With r2SCAN linear response, we obtain for Na2RuTaO6 (P21/c) (transition: Néel) a θ$_{CW}$ (linear response) of -715 K.